Simulation summary

Calculations on Al4PN3 [P-43m] with GGA-PBEsol yield a lowest optical phonon at the zone centre (negative if imaginary) of 236.5 cm⁻¹. Calculations on LaTiSbO6 [P312] with GGA-PBE yield a lowest optical phonon at the zone centre (negative if imaginary) of 99.87 cm⁻¹, a mean electronic relative permittivity of 4.618, a long-wavelength refractive index (mean over directions) of 2.149 and a birefringence (extraordinary less ordinary index) of -0.199. Calculations on hexagonal TaP (tantalum monophosphide) [P-6m2, hexagonal] (with the lattice vectors of MoP) with r²SCAN yield a lowest optical phonon at the zone centre (negative if imaginary) of 405.3 cm⁻¹. Calculations on orthorhombic PbRuO3Te [Amm2, orthorhombic] with SevenNet-l3i5 (machine-learned potential) yield a lowest optical phonon at the zone centre (negative if imaginary) of 27.77 cm⁻¹. With GGA-PBEsol, we obtain for elpasolite cesium sodium indium chloride a lowest optical phonon at the zone centre (negative if imaginary) of 21.11 cm⁻¹, a mean electronic relative permittivity of 2.972, a long-wavelength refractive index (mean over directions) of 1.724 and a birefringence (extraordinary less ordinary index) of 0.000. With MACE-MPA-0 (machine-learned potential), we obtain for tetragonal EuVO2S [P4/mmm, tetragonal] a lowest optical phonon at the zone centre (negative if imaginary) of -144.4 cm⁻¹. With PET-OMat-S (machine-learned potential), we obtain for trigonal BaPb2S3 [P-3m1, trigonal] a lowest optical phonon at the zone centre (negative if imaginary) of 30.68 cm⁻¹. Calculations on SnSiO3 [Cm] with SevenNet-l3i5+D3(BJ) (machine-learned potential) yield a lowest optical phonon at the zone centre (negative if imaginary) of 51.99 cm⁻¹. With PET-MAD-S 1.6 (machine-learned potential), we obtain for rhombohedral ordered AlP0.5Sb0.5 [R3m, rhombohedral] ((0001) plane strained biaxially by -1.6%) a lowest optical phonon at the zone centre (negative if imaginary) of 74.90 cm⁻¹. Calculations on rhombohedral ordered SnSe0.5Te0.5 [R-3m, rhombohedral] with PET-OMat-S (machine-learned potential) yield a lowest optical phonon at the zone centre (negative if imaginary) of -29.78 cm⁻¹. Calculations on orthorhombic ordered Hf0.5Ti0.5N [Pmmn, orthorhombic] with r²SCAN yield a lowest optical phonon at the zone centre (negative if imaginary) of 151.3 cm⁻¹. Calculations on cubic ordered Cd0.75Zn0.25Se [P-43m, cubic] with LDA yield a lowest optical phonon at the zone centre (negative if imaginary) of 41.84 cm⁻¹.